an O vacancy in amorphous In-Ga-Zn oxide (In:Ga:Zn = 1:3:2), 168-atom sample no. 7; HSE06 (relaxed in HSE06) + transition-state theory with r²SCAN prefactors (remark: a learned potential made the glass; not checked against measurements; the highest saddle's energy is only estimated); activation energy for defect diffusion (charge +2, 100–400 °C): 1.33 eV; common logarithm of the pre-exponential diffusion constant D₀ in cm² s⁻¹, charge state +2, 100 to 400 °C: -1.3
Ta (Im-3m), (4 3 -1)-oriented surface, non-reconstructed, misoriented from the (110) plane; RPBE on rescaled PBEsol geometries (remark: not checked against measurements); surface formation energy: 2.4 J m⁻²
bare W(110), surface W atom (bonded to H and 10 W, and to Si of the adsorbate; 0.1 Å above the adsorbate-free surface's top heavy atom; one of 2 alike) beside the adsorbed product of the step SiH2Cl2 → SiH2Cl* + Cl*, coverage 0.88 per nm²; r²SCAN ΔSCF on r²SCAN+rVV10 geometries (remark: its lab check passed, but had no case like this; the product may have lower forms); E$_B$(W 4f7/2) (E$_F$ = 0, calibrated to one experimental line): 31.13 eV; W 4f7/2 CLS relative to the substrate component: -0.26 eV; initial-state contribution to the W 4f7/2 core-level shift relative to the substrate peak: -0.22 eV; core-hole screening contribution to the W 4f7/2 BE shift relative to the substrate signal: -0.04 eV
a single Hf adatom on bare TiN(100); r²SCAN+rVV10 (remark: the program warned about an electronic state); closest N separation at the diffusion saddle point (lowest-barrier hop): 2.01 Å; saddle-point height over the outermost atom of the clean surface, lowest-energy hopping path: 1.87 Å; net Bader charge at the saddle point of the lowest-energy hopping path: 0.59 e; unsigned Hirshfeld spin moment of the adatom in the transition state for the easiest hop: 0.00 μ_B
HfO$_2$ in the tetragonal P42/nmc phase with 6.25% lanthanum and 3.12% molybdenum substitution on the cation sublattice, zero pressure, one Hf$_{29}$La$_2$MoO$_{64}$ SQS; DFT-LDA (remark: the same calculation in r2SCAN+rVV10 missed its lab check; the tetragonal cell is distorted, and is tetragonal only on average); mean static dielectric constant at fixed strain: 30.9; smallest principal component of the clamped static dielectric tensor: 27.4; intermediate principal low-frequency dielectric constant at constant strain, ionic plus electronic: 29.1; largest principal static dielectric constant at fixed strain: 36.0
cyclo[CH(SiCl)CHCHCHCH]* on Ni/Si-terminated NiSi(111); rev-vdW-DF2 (remark: this method missed its lab check); E$_{form}$ using HCl, SiH$_4$, CH$_4$ and H$_2$ gases as references: 3.20 eV
gaseous Hf(iPr)Cl3, name: trichloro(isopropyl)hafnium; binary-encounter-Bethe (BEB) theory on Hartree-Fock orbitals with an ωB97M-V threshold (remark: not checked against measurements; Hartree-Fock's electronic state may differ from DFT's); total electron ionization cross section at 70 eV: 20.4 Å²; total electron ionization cross section at 100 eV: 19.8 Å²; total electron ionization cross section at 200 eV: 15.6 Å²; total electron ionization cross section at 500 eV: 9.06 Å²; total electron ionization cross section at 1000 eV: 5.47 Å²
gas-phase dissociative ionization e⁻ + In(CH2Ph)Cl2 → InCl2⁺ + CH2Ph + 2 e⁻; ωB97M-V//ωB97X-D3(BJ) (remark: not checked against measurements); thermochemical threshold E$_{th}$(0 K): 10.27 eV
PdTiGe (Pnma), geometry optimized at the r²SCAN level, axis convention b < a < c; HSE06 + Boltzmann transport with a constant mean free path (remark: not checked against measurements; its Fermi surface is small, so slight doping could change this greatly; this method found a gap on its coarse mesh, which may be false); transverse orbital magnetoresistance ratio averaged over three axes for field times mean free path of 100 T nm: 8.3 %; transverse orbital magnetoresistance ratio averaged over three axes for field times mean free path of 1000 T nm: 310 %; longitudinal Lorentz-force magnetoresistance Δρ/ρ$_0$ (three-axis mean, B × mean free path = 100 T nm): 1.3 %; longitudinal Lorentz-force magnetoresistance Δρ/ρ$_0$ (three-axis mean, B × mean free path = 1000 T nm): 18 %
amorphous indium-zinc oxide (1:5 In:Zn), O atom (bonded to 1 In and 3 Zn at 1.96 to 2.20 Å), sample 2, generated by quenching, no defect introduced; LAK on r²SCAN geometries (remark: such values missed their lab check; a learned potential made the glass); ¹⁷O quadrupole coupling constant (C_Q): -1.87 MHz
reaction Al(CH3)3* + RuCl2(CO)3* → Al(CH3)3Cl* + RuCl(CO)3* on the Al-terminated RuAl(100) surface; RPBE//rev-vdW-DF2 (remark: this method puts whole depositions too far uphill; an adsorbate has partly split); surface reaction energy ΔE, each adsorbate in its own cell: -0.23 eV
bare Mo(110), reaction Ru(EtCp)2 → Ru(EtCp)* + EtCp* (Ru(EtCp)2 = bis(ethylcyclopentadienyl)ruthenium) at a full inhibitor layer of 3-hexyne (bound by hexyne → C6H9* + ½ H2; 3.3 per nm²), 1.54 nm² cell, gas at 10 Pa; transition-state theory on r²SCAN+rVV10 (remark: not checked against measurements; from a constrained structure, not a true saddle; the final products' energy is unknown; the inhibitors move aside, over an unknown barrier; with estimated vibrations); log10 of net reaction events per site per second at 150 °C, disregarding competing reactions: -64.7; log10 of net reaction events per site per second at 250 °C, disregarding competing reactions: -52.6; log10 of net reaction events per site per second at 350 °C, disregarding competing reactions: -44.4